{"formula": "ScAuCs2I6", "sg": "P4/mmm, No. 123", "xc": "r2SCAN", "enthalpy of formation [eV per atom]": -1.4}
{"formula": "TiHfSr2O6", "sg": "Amm2, No. 38", "xc": "PBEsol", "enthalpy of formation [eV per atom]": -3.3}
{"formula": "W3Nb", "sg": "Pm-3m, No. 221", "xc": "PBE", "enthalpy of formation [eV per atom]": 0.5}
{"formula": "BiAg2Sb", "sg": "P-6m2, No. 187", "xc": "SevenNet-0 (machine-learned potential)", "enthalpy of formation [eV per atom]": 0.1}
{"formula": "Zr2BaSrO6", "sg": "Pmm2, No. 25", "xc": "PBEsol", "enthalpy of formation [eV per atom]": -3.4}
{"formula": "AlCuPt", "sg": "F-43m, No. 216", "xc": "rSCAN", "enthalpy of formation [eV per atom]": -0.3}
{"formula": "ordered Hf0.25Zr0.75S2", "sg": "P-4m2, No. 115", "xc": "PBE", "enthalpy of formation [eV per atom]": -1.3}
{"formula": "Co2NbScSb2", "sg": "R3m, No. 160", "xc": "LDA", "enthalpy of formation [eV per atom]": -0.7}
{"formula": "In8Pd2AuAg", "sg": "P422, No. 89", "xc": "PBEsol", "enthalpy of formation [eV per atom]": -0.3}
{"formula": "AgCuSnBi", "sg": "Pmm2", "xc": "r2SCAN+D3(BJ)", "remark": "doubtful: it includes the strain energy of another functional's geometry", "enthalpy of formation [eV per atom]": 0.1}
{"formula": "TiZrBa2O6", "sg": "Fm-3m, No. 225", "xc": "r2SCAN", "remark": "doubtful: it includes the strain energy of another functional's geometry", "enthalpy of formation [eV per atom]": -3.5}
{"formula": "AlIn2Sb3", "sg": "P3m1, No. 156", "xc": "LDA", "remark": "doubtful: it includes the strain energy of another functional's geometry", "enthalpy of formation [eV per atom]": -0.1}
{"formula": "NiSr2TeO6", "sg": "I4/m, No. 87", "xc": "PBEsol", "enthalpy of formation [eV per atom]": -1.9}
{"formula": "GeSSe", "sg": "Pc, No. 7", "xc": "PET-OMAD-S (machine-learned potential)", "enthalpy of formation [eV per atom]": -0.3}
{"formula": "Ta3ZrC4", "sg": "Pmmm, No. 47", "xc": "optB86b-vdW", "remark": "doubtful: it includes the strain energy of another functional's geometry", "enthalpy of formation [eV per atom]": -0.8}
{"formula": "NbVSiN", "sg": "R3m, No. 160", "xc": "PBEsol", "enthalpy of formation [eV per atom]": -0.8}
{"formula": "CsCuTiN2", "sg": "P-4m2", "xc": "PBE", "remark": "doubtful: it includes the strain energy of another functional's geometry", "enthalpy of formation [eV per atom]": -0.5}
{"formula": "Mo2Ti5C3N4", "sg": "Cm, No. 8", "xc": "PBE", "remark": "doubtful: it includes the strain energy of another functional's geometry", "enthalpy of formation [eV per atom]": -1.1}
{"formula": "RuCo3NiSi10", "sg": "Cm", "xc": "LDA", "remark": "doubtful: it includes the strain energy of another functional's geometry", "enthalpy of formation [eV per atom]": -0.5}
{"formula": "ScTe", "sg": "P6_3/mmc, No. 194", "xc": "PBE", "remark": "doubtful: it includes the strain energy of another functional's geometry", "enthalpy of formation [eV per atom]": -1.2}
{"formula": "NbFeCa2O6", "sg": "P4/mmm, No. 123", "xc": "PBEsol", "remark": "doubtful: it includes the strain energy of another functional's geometry", "enthalpy of formation [eV per atom]": -2.6}
{"formula": "B3Al5N8", "sg": "Pm, No. 6", "xc": "PBE", "remark": "doubtful: it includes the strain energy of another functional's geometry", "enthalpy of formation [eV per atom]": -1.0}
{"formula": "LuYO3", "sg": "R-3c, No. 167", "xc": "revPBE", "remark": "doubtful: it includes the strain energy of another functional's geometry", "enthalpy of formation [eV per atom]": -3.4}
{"formula": "SnMoS4", "sg": "P-6m2, No. 187", "xc": "optB88-vdW", "enthalpy of formation [eV per atom]": -0.5}
{"formula": "InSc6N7", "sg": "Immm, No. 71", "xc": "LDA", "enthalpy of formation [eV per atom]": -2.0}
{"formula": "Ti4Co2Si2Ge3", "sg": "Ibam, No. 72", "xc": "PBE", "enthalpy of formation [eV per atom]": -0.6}
{"formula": "AlB2N3", "sg": "P63/mmc", "xc": "LDA", "remark": "doubtful: it includes the strain energy of another functional's geometry", "enthalpy of formation [eV per atom]": -0.7}
{"formula": "NiPt3GeSi3", "sg": "Pm, No. 6", "xc": "revTPSS", "remark": "doubtful: it includes the strain energy of another functional's geometry", "enthalpy of formation [eV per atom]": -0.6}
{"formula": "Hg2GeSe4", "sg": "I-4, No. 82", "xc": "RPBE", "enthalpy of formation [eV per atom]": -0.3}
{"formula": "PbTa2S6", "sg": "C2/m, No. 12", "xc": "PBE", "remark": "doubtful: it includes the strain energy of another functional's geometry", "enthalpy of formation [eV per atom]": -0.8}
{"formula": "TiTaS3Te", "sg": "P3m1", "xc": "PBE+D3(BJ)", "enthalpy of formation [eV per atom]": -1.1}
{"formula": "GeZr3O8", "sg": "Pmm2, No. 25", "xc": "SevenNet-0 (machine-learned potential)", "enthalpy of formation [eV per atom]": -2.8}